DFT results

DFT (r2SCAN) run on CdSr4O5 (C2/m) finished: volume = 16.4 Å³/atom
DFT (r2SCAN) run on Nb3Ir4Ge4 (Immm) finished: formation energy = -0.38 eV/atom
r2SCAN+D3(BJ) run on MgAl2O4 spinel (Fd-3m) finished: reflectance at 589 nm = 6.500 %, refractive index at 589 nm = 1.684, extinction coefficient at 589 nm = 0.000, refractive index at 193 nm = 1.990, extinction coefficient at 193 nm = 0.068 [measured: refractive index = 1.72 (mean index)]
DFT (LDA) run on TiTaS2Se2 (C2/m) (remark: doubtful: it includes the strain energy of another functional's geometry) finished: formation energy = -1.21 eV/atom
DFT (PBEsol) run on LaIrGa2 (Cmcm) finished: volume = 20.4 Å³/atom
rev-vdW-DF2 run on Ir3Cu5 (P4mm) finished: density of states within about 0.2 eV of the Fermi level = 0.977 states/eV per atom
TM run on Ir4CuNi3 (Fmm2) finished: calculated band gap = 0.00 eV
DFT (r2SCAN) run on ordered Sn0.5Ge0.5Se (Fd-3m) finished: energy relative to the R-3m order = 0.062 meV/atom
hybrid DFT (HSE06) run on AlBiO3 (C2/m), biaxially strained by -2% in the (001) plane finished: calculated band gap = 3.38 eV
PET-MAD-S 1.6 (machine-learned potential) run on Hf3TiBi2As2 (P-3m1), P-3m1 site ordering, fraction of unlike pairs = 0% finished: volume = 21.7 Å³/atom
DFT (r2SCAN) run on MoWPt4Si6 (Pm), biaxially strained by -2% in the (001) plane finished: volume = 14.4 Å³/atom
DFT (PBEsol) run on Ti2CoPt2Si4 (P-3m1) finished: lowest optical phonon at the zone centre (negative if imaginary) = 61.82 cm⁻¹
DFT (PBEsol) run on Rb3SbSeTe3 (R3m) finished: electron effective mass = 0.50 m_e
HISS run on Ti2Fe2Ir2SnAl (P-4m2), -1% [110] uniaxial strain (remark: doubtful: the cells may be in different spin or electronic states, so their differences needn't come from the stated change) finished: largest spin moment on one atom = 0.927 μB, energy relative to the unstrained cell = -3.969 meV/atom, uniaxial stress, positive in tension = -4.196 GPa
PET-MAD-S 1.6 (machine-learned potential) run on Y2SeO6 (I-42m), biaxially strained by -1% in the (110) plane finished: energy relative to the unstrained cell = 2.169 meV/atom, mean in-plane stress, positive in tension = -2.637 GPa
DFT (r2SCAN) run on Rb2TlBr3 (Immm) (remark: without LO-TO splitting) finished: highest zone-center phonon = 101 cm-1
DFT (r2SCAN) run on Ga2AlP2As (I4/mmm) finished: lowest optical phonon at the zone centre (negative if imaginary) = 49.32 cm⁻¹
PET-OMat-S (machine-learned potential) run on InGa6Sb4As3 (R3m) finished: lowest optical phonon at the zone centre (negative if imaginary) = 25.39 cm⁻¹
DFT (PBEsol) run on Ag2Cu4Pt (Imm2) finished: volume = 13.5 Å³/atom
DFT (r2SCAN) run on Sc2AlSe (R3m) finished: density of states within about 0.2 eV of the Fermi level = 0.602 states/eV per atom, mean Fermi velocity = 3.184 10⁵ m/s
PET-OMat-S (machine-learned potential) run on Rb4HfS4 (I-42m) finished: volume = 46.7 Å³/atom
HSE12 run on ZrCu4Cd (F-43m) finished: volume = 14.6 Å³/atom
r2SCAN+D3(BJ) run on MoW3S7Te (P3m1) finished: bulk modulus = 59 GPa
DFT (r2SCAN) run on Mo11Cr (Cmmm) finished: density of states within about 0.4 eV of the Fermi level = 0.627 states/eV per atom